DFT results

Within r2SCAN+rVV10, the beta-SiZr(010) surface is found to have a surface energy σ of 2.37 J m-2.
Within DFT (PBE), the La3Sc(110) surface [Pm-3m] is found to have a surface energy σ of 0.87 J m-2.
Within r2SCAN+rVV10, the (001) surface of La2RuTl [P4/mmm] is found to have a surface energy σ of 1.10 J m-2.
the ClNTh(0001) surface [R-3m] was studied in r2SCAN+rVV10, where its surface energy σ equals 0.11 J m-2.
Within r2SCAN+rVV10, the ClCsO6Sb4(0001) surface [P6/mmm] (alternative termination) (remark: may be polar) is found to have a surface energy σ of 0.54 J m-2.
Within DFT (r2SCAN), the BaCuNd2O5(101) surface [P4/mbm] is found to have a surface energy σ of 1.10 J m-2.
the As2BaCe(10-17) surface [R-3m] was studied in r2SCAN+rVV10, where its surface energy σ equals 0.84 J m-2.
Within DFT (r2SCAN), the GaGeLa(101) surface [I4_1md] is found to have a surface energy σ of 1.02 J m-2.
The (001) surface of KIr2B2H [I4mm] (another cut) was studied in DFT (r2SCAN), where its surface energy σ equals 0.72 J m-2.
Within DFT (r2SCAN), the BaP2Pt2Ra(100) surface [P2_1] is found to have a surface energy σ of 0.56 J m-2.
Within r2SCAN+rVV10, the In3La(110) surface [Pm-3m] is found to have a surface energy σ of 1.05 J m-2.
Within r2SCAN+rVV10, the AlB2-type B2Zr(10-11) surface is found to have a surface energy σ of 3.23 J m-2.